r2SCAN meta-GGA gives CsTiO(NO3)3 (P21) a G of 4 GPa and a Young's modulus E of 9 GPa. r2SCAN meta-GGA predicts that triclinic As2 Cd1 P2 Si2 Zn1 (P1) has an ε_elec from r2SCAN of 10.41. r2SCAN+U gives orthorhombic Cu3 K5 O4 (Cmcm) a ΔEf of -1.16 eV per atom. phonons alone in r2SCAN, at 300 K predicts that tetragonal N5 Sc4 Zr1 (I4/m) (spin-orbit: if heavy) has an intrinsic (phonon-limited) resistivity ρ at room temperature of 11.82 μΩ cm and an electron MFP at room temperature (r²SCAN, incl. SOC correction if any) of 17.2 nm. r2SCAN meta-GGA predicts that tetragonal Nb4 Ti1 W2 Zn1 (P4mm) has a G of 38 GPa and a Young's modulus E of 106 GPa. r2SCAN+rVV10 predicts that cubic Ge4 Re3 Te3 (Im-3m) has a density of 10.77 g cm⁻³, an energy above the convex hull of competing phases of 173 meV per atom and an E_coh per atom of 4.61 eV per atom. Boltzmann equation in r2SCAN gives rhombohedral Ca2 O8 Pt3 (R-3m) (temperature: 300) an orientation-averaged phonon thermal conductivity at room temperature from r²SCAN Boltzmann transport calculations of 26.96 W/(m·K), a smallest principal value of the lattice thermal conductivity tensor at room temperature from the Boltzmann transport equation with r²SCAN of 16.06 W/(m·K), a ratio of κL in the most conductive direction to that in the least conductive at room temperature (Boltzmann transport, r²SCAN) of 2.02, a mean fractional phonon linewidth at room temperature from r²SCAN Boltzmann transport calculations of 0.65 % and a r2SCAN BTE coherent share of κ_lat at room temperature of 0.82 %. r2SCAN meta-GGA predicts that cubic Ag3 Mn1 (Pm-3m) has a density of 9.19 g cm⁻³, an energy above the convex hull of competing phases of 69 meV per atom, an E_coh per atom of 2.90 eV per atom and a density of states at the Fermi level of 0.39 per eV per atom. Boltzmann equation in r2SCAN predicts that monoclinic Ac2 O3 (C2/m) (temperature: 300) has an orientation-averaged phonon thermal conductivity at room temperature from r²SCAN Boltzmann transport calculations of 1.70 W/(m·K), a smallest principal value of the lattice thermal conductivity tensor at room temperature from the Boltzmann transport equation with r²SCAN of 1.27 W/(m·K), a ratio of κL in the most conductive direction to that in the least conductive at room temperature (Boltzmann transport, r²SCAN) of 1.82, a mean fractional phonon linewidth at room temperature from r²SCAN Boltzmann transport calculations of 4.74 % and a r2SCAN BTE coherent share of κ_lat at room temperature of 22.12 %. HSEsol predicts that monoclinic ordered Hg0.5Zn0.5As2 (Pc) has a volume of 24.6 Å3/atom. Experimentally, Ca1 O1 (Fm-3m) has a smallest direct gap of 6.88 eV (NaCl structure, 2 K, at X) and a density of 3.345 g/cm³ (lime, periclase group). PBE0 predicts that Ca1 O1 has a theoretical smallest valence-to-conduction band separation at the same k-point of 6.48 eV, a density of 3.37 g cm⁻³ and an energy above the convex hull of competing phases of -927 meV per atom. r2SCAN meta-GGA predicts that orthorhombic In1 Nb1 P4 Rb4 (I222) has a ΔEf of -0.63 eV per atom.